Simulation summary

Crystal	Symmetry	Theory	Remark	Mixing enthalpy with respect to Fm-3m MgO and Fm-3m CdO [meV/atom]
MgCdO2	P4/mmm	LDA (VWN)	doubtful: it includes the strain energy of another functional's geometry	136.2